Simulation summary

compound	method	remark	energy of formation from Ti(s), CH₄(g), NH₃(g) and H₂(g) [eV]
Ti(N(CH₃)₂) surface species on Ti₅Si₃(0001) whose outermost layer consists of Si and Ti atoms	optB88-vdW//rev-vdW-DF2	the same calculation in rev-vdW-DF2 missed its lab check; the program warned about an electronic state	0.24